## SnI2 (R-3m), on the lattice of PbI2
r2SCAN+rVV10 results
mean nearest-neighbor separation: 3.207 Å
average Sn-site bond length (6 nearest neighbors): 3.207 Å